Calculated properties

HSE06 ΔSCF on r²SCAN+rVV10 geometries predicts that a surface Hf atom (bonded to 6 O, and to C of the adsorbate; 1.6 Å below the adsorbate-free surface's top heavy atom) beside the adsorbed product of the step O-H* + AlMe3 → O-AlMe2* + CH4 on hydroxylated monoclinic HfO2(-111) surface (2.3 terminal OH/nm², 2.3 bridging OH/nm²) (adsorbate coverage of 0.76 per nm²) (remark: its lab check passed, but had no case like this; its calibration, in a metal, may not carry over; the product may have lower forms; less sure for a transition metal in a compound) has a Hf 4f7/2 binding energy (referenced to the vacuum level of the adsorbate-free surface, calibrated to one measured line) of 21.57 eV.